DFT results

[r²SCAN] Ge3SbTe5Tl (space group Cm, no. 8), neutral thallium self-interstitial, simulation box of 30 atoms: maximum host-atom displacement = 0.896 Å
[r²SCAN] Cu4Al3 (space group R-3), neutral H interstitial, 28-atom cell: maximum host-atom displacement = 0.127 Å
[r²SCAN] Ba2GeO6Zr (space group Fm-3m, no. 225), neutral copper interstitial, simulation box of 40 atoms: maximum host-atom displacement = 0.387 Å
[r²SCAN] Ga8PtY2 (space group P4/mmm, no. 123), neutral carbon interstitial, simulation box of 44 atoms: maximum host-atom displacement = 0.880 Å
[r²SCAN] CaMg2S3 (space group P-3m1), neutral Cu interstitial, 24-atom cell: maximum host-atom displacement = 0.378 Å
[PBEsol] Cu3S4Ti (space group P-43m, no. 215), neutral hydrogen interstitial, simulation box of 32 atoms: maximum host-atom displacement = 0.586 Å
[r²SCAN] Pt12Sc3Ta (space group P4/mmm, no. 123), neutral oxygen interstitial, simulation box of 32 atoms: maximum host-atom displacement = 0.283 Å
[r²SCAN] Ta3Cu2 (space group I4/mmm), neutral Ta vacancy (9-fold site), 25-atom cell: maximum host-atom displacement = 0.216 Å
[r²SCAN] Y4RuIr2 (space group R-3m), neutral Ir interstitial, 28-atom cell: maximum host-atom displacement = 0.027 Å
[r²SCAN] Bi2HfMgNi2 (space group Fdd2, no. 43), neutral hafnium self-interstitial, simulation box of 24 atoms: maximum host-atom displacement = 0.239 Å
[r²SCAN] Si5Sr3 (space group P31m, no. 157), neutral hydrogen interstitial, simulation box of 24 atoms: maximum host-atom displacement = 0.073 Å
[r²SCAN] AgLa2Ni (space group P2_1/m, no. 11), neutral lanthanum self-interstitial, simulation box of 32 atoms: maximum host-atom displacement = 0.544 Å
[PBEsol] LaNaNiO6W (space group P2_1/m, no. 11), neutral oxygen vacancy (site 2 of 4), simulation box of 40 atoms: maximum host-atom displacement = 0.378 Å
[r²SCAN] AgAl5 (space group P3m1, no. 156), neutral aluminum self-interstitial, simulation box of 48 atoms (remark: doubtful: the cell, or its vacuum, may be too small for this result): maximum host-atom displacement = 1.843 Å
[r²SCAN] Hg2Zn3S3Se2 (space group R3m), neutral Zn interstitial, 40-atom cell: maximum host-atom displacement = 0.177 Å
[HSE06] BaZrSiO5 (space group C2/c), neutral H interstitial, 32-atom cell: maximum host-atom displacement = 0.197 Å
[r²SCAN] CaLa4Se5 (space group I4/m, no. 87), neutral calcium self-interstitial, simulation box of 30 atoms: maximum host-atom displacement = 0.486 Å
[r²SCAN] Al6CuTi (space group Cmmm, no. 65), neutral carbon interstitial, simulation box of 32 atoms: maximum host-atom displacement = 0.334 Å
[r²SCAN] AgF6Fr2Ga (space group Fm-3m, no. 225), neutral silver self-interstitial, simulation box of 30 atoms: maximum host-atom displacement = 0.507 Å
[r²SCAN] Zr4N3 (space group C2/m), neutral H interstitial, 42-atom cell: maximum host-atom displacement = 0.014 Å
[r²SCAN] C2HfZr (space group P-3m1, no. 164), neutral zirconium self-interstitial, simulation box of 36 atoms: maximum host-atom displacement = 0.539 Å
[r²SCAN] Mn4GeS8 (space group R-3m), neutral Ge interstitial, 26-atom cell: maximum host-atom displacement = 0.085 Å
[HSE06] RbLiTe (space group P4/nmm), neutral H interstitial, 48-atom cell: maximum host-atom displacement = 0.015 Å
[r²SCAN] In2MnO6Sn (space group R-3, no. 148), neutral copper interstitial, simulation box of 30 atoms (remark: not the ground state): maximum host-atom displacement = 0.196 Å
[r²SCAN] CaO6Rh2 (space group P-31m, no. 162), neutral rhodium self-interstitial, simulation box of 27 atoms: maximum host-atom displacement = 0.203 Å
[r²SCAN] ZrMn2B2 (space group I4/mmm), neutral B interstitial, 25-atom cell: maximum host-atom displacement = 0.144 Å
[r²SCAN] AlAs2Ga3P2 (space group Amm2, no. 38), neutral oxygen interstitial, simulation box of 32 atoms: maximum host-atom displacement = 0.445 Å
[HSE06] AsNbO4 (space group Pc, no. 7), neutral oxygen vacancy (site 1 of 4), simulation box of 24 atoms: maximum host-atom displacement = 0.841 Å
[r²SCAN] InMg7 (space group C2/m, no. 12), neutral nitrogen interstitial, simulation box of 32 atoms: maximum host-atom displacement = 0.169 Å
[PBEsol] mercurous tungstate (space group C2/c, no. 15), neutral oxygen vacancy (3-fold site), simulation box of 28 atoms (remark: doubtful: a reported test of magnetic order or of stability may not show what is said of it): maximum host-atom displacement = 1.028 Å
[r²SCAN] F6Li2W (space group P-31m, no. 162), neutral tungsten self-interstitial, simulation box of 27 atoms: maximum host-atom displacement = 2.049 Å
[HSE06] La3MoO6 (space group R-3, no. 148), neutral hydrogen interstitial, simulation box of 40 atoms (remark: not the ground state): maximum host-atom displacement = 0.232 Å